Calculated properties

Task: estimate the LDA against the same mixture result for Li3(N3)Cl2 in C2/m (compare: mixture).
Answer: energy in LDA above the mixture of its competing phases 21 meV per atom

Task: estimate the LDA against the same mixture result for Si8BAs in P1 (compare: mixture).
Answer: energy in LDA above the mixture of its competing phases 27 meV per atom

Task: estimate the LDA against the same mixture result for V3CAs in Cmcm (compare: mixture).
Answer: energy in LDA above the mixture of its competing phases -17 meV per atom

Q: What does LDA against the same mixture give for Rb3NaPb4O6 in R3 (compare: mixture)?
A: The energy in LDA above the mixture of its competing phases is 25 meV per atom.

Q: What does LDA against the same mixture give for Cr5B3 in I4/mcm (compare: mixture)?
A: The energy in LDA above the mixture of its competing phases is -23 meV per atom.

Task: estimate the LDA against the same mixture result for ThC4 in C2/m (compare: mixture).
Answer: energy in LDA above the mixture of its competing phases 21 meV per atom

Q: What does LDA against the same mixture give for PbBiTe in P3m1 (compare: mixture)?
A: The energy in LDA above the mixture of its competing phases is 244 meV per atom.

Task: estimate the LDA against the same mixture result for CaMgPb2 in Fm-3m (compare: mixture).
Answer: energy in LDA above the mixture of its competing phases 59 meV per atom

Q: What does LDA against the same mixture give for RbKSn4 in Cm (compare: mixture)?
A: The energy in LDA above the mixture of its competing phases is -1 meV per atom.

Q: What does LDA against the same mixture give for InZrS2 in R3m (compare: mixture)?
A: The energy in LDA above the mixture of its competing phases is 32 meV per atom.

Task: estimate the LDA against the same mixture result for SrAg4Sb2 in R-3m (compare: mixture).
Answer: energy in LDA above the mixture of its competing phases 19 meV per atom

Task: estimate the LDA against the same mixture result for NbNi5Ga4 in P63/mmc (compare: mixture).
Answer: energy in LDA above the mixture of its competing phases 19 meV per atom

Q: What does LDA against the same mixture give for CaY2C6 in C2/m (compare: mixture)?
A: The energy in LDA above the mixture of its competing phases is 126 meV per atom.

Q: What does LDA against the same mixture give for MgTiO(PO4)F in P212121 (compare: mixture)?
A: The energy in LDA above the mixture of its competing phases is 61 meV per atom.

Q: What does LDA against the same mixture give for TaVH3 in Cmme (compare: mixture)?
A: The energy in LDA above the mixture of its competing phases is 75 meV per atom.

Task: estimate the LDA against the same mixture result for Li2AuSb in F-43m (compare: mixture).
Answer: energy in LDA above the mixture of its competing phases -18 meV per atom

Q: What does LDA against the same mixture give for Ti2B2O in P-6m2 (compare: mixture)?
A: The energy in LDA above the mixture of its competing phases is 67 meV per atom.

Task: estimate the LDA against the same mixture result for HfZr3 in Pm-3m (compare: mixture).
Answer: energy in LDA above the mixture of its competing phases 69 meV per atom

Q: What does LDA against the same mixture give for NaZnNi2O4 in C2/m (compare: mixture)?
A: The energy in LDA above the mixture of its competing phases is 40 meV per atom.

Task: estimate the LDA against the same mixture result for Fe2B3 in P6_3/mmc (compare: mixture).
Answer: energy in LDA above the mixture of its competing phases 24 meV per atom